DFT results

optB88-vdW//rev-vdW-DF2 gives the reaction Ru(dmpd)* + O* → Ru(CH3C(CH)CHC(CH2)CH3)* + OH* on Ru(10-15) (dmpd: 2,4-dimethylpentadienyl) (remark: the same calculation in rev-vdW-DF2 missed its lab check) an activation barrier from the separately adsorbed reactants of 1.82 eV. optB88-vdW//rev-vdW-DF2 predicts that the reaction Mo((CH3)3CN)* + O* → Mo(CH3C(CH2)(CH3)N)* + OH* on Mo(110) (remark: the same calculation in rev-vdW-DF2 missed its lab check; a bond is so stretched that an adsorbate may be little more than its pieces; a ligand is bound by another atom than usual; the barrier may be far too high, as the path may not begin at the reactant's lowest pose) has an activation barrier from the separately adsorbed reactants of 1.97 eV.